DFT results

With DFT (PBEsol), we obtain for CsCaSb in #129 a θD from the mean sound velocity of 149.7 K.
With r2SCAN meta-GGA, we obtain for PdPt5Ag2 in Immm a density of 17.29 g/cc, a mean nearest-neighbour distance of 2.767 Å, a lattice parameter a of 5.534 Å, a lattice parameter b of 5.553 Å, a lattice constant c of 8.112 Å and a mean nearest-neighbour (NN) distance of palladium for a coordination number of 12 of 2.804 Å.